## monoclinic ZrO₂, Ag substitutional on Zr (Ag_Zr), charge +2, spin 1/2, about C1 symmetry, nucleus: Zr with 7 O at 2.03 to 2.28 Å, 2.17 Å from the atom with the most spin
DD-PBE0 on HSE06 geometries results
remark: a lower, rearranged state exists; the isotropic part lacks core polarization
anisotropic component (A∥ − A_iso)/2 of the ⁹¹Zr hyperfine tensor: -0.41 MHz